Simulation summary

Sb3Ru/amorphous ZrO2 gate stack; r2SCAN with HSE06 band edges (remark: a learned potential made the glass; doubtful); hole Schottky barrier: 3.30 eV
Pd(111)/LaInO3(100) stack; r2SCAN+rVV10 with HSE06 band edges; electron Schottky barrier: 2.08 eV
B3 BeTe(110) covered by cubic K2O(111); r2SCAN+rVV10; work of separation: 0.211 J/m²; shortest film–substrate distance: 3.52 angstrom; dipole-induced potential shift at the interface: -1.31 eV
cubic GaAs(100) covered by orthorhombic SiS2(010); r2SCAN+rVV10 with HSE06 band edges; valence-band offset (film minus the substrate): -2.74 eV; conduction-band offset (film minus the substrate): -0.166 eV
2D heterostructure WS2/antimonene; r2SCAN+rVV10 with HSE06 band edges (remark: this method failed a lab check: barrier for holes); valence-band offset (bottom layer minus the top layer): 0.954 eV
hexagonal Ta5N6(10-10)/tetragonal Ba2OTe(001); r2SCAN+rVV10 with HSE06 band edges (remark: this method failed a lab check: a barrier's change between two metals on one substrate); electron Schottky barrier: 0.965 eV; hole Schottky barrier: 1.45 eV
rhombohedral Ba3Nb2O8(01-12) covered by orthorhombic LaInO3(001); r2SCAN+rVV10; work of separation: 1.24 J/m²; shortest film–substrate distance: 2.43 angstrom; dipole-induced potential shift at the interface: 0.397 eV
R-3 CaSnO3(0001) on Fm-3m Li2Te(111); r2SCAN+rVV10; work of separation: 1.06 J/m²; shortest film–substrate distance: 1.98 angstrom; dipole-induced potential shift at the interface: -2.98 eV
Pm-3m TbHg(100) on R-3m AgScO2(01-12); r2SCAN+rVV10 with HSE06 band edges (remark: this method failed a lab check: a barrier's change between two metals on one substrate; 4f levels left out); electron Schottky barrier: 1.19 eV; hole Schottky barrier: 2.34 eV
tetragonal Ba2ZnN2(101) covered by hexagonal CdS(10-10); r2SCAN+rVV10; work of separation: 1.26 J/m²; shortest film–substrate distance: 2.24 angstrom; dipole-induced potential shift at the interface: 3.87 eV
cubic CaS(100) covered by hexagonal LaSeF(10-10); r2SCAN+rVV10 with HSE06 band edges; valence-band offset (film minus the substrate): -0.155 eV; conduction-band offset (film minus the substrate): -1.10 eV
Ho5 Ni2 Sb1 (I4/mcm, No. 140); DFT-r2SCAN (remark: 4f moments left out); total magnetic moment per atom: 0.00 μB/atom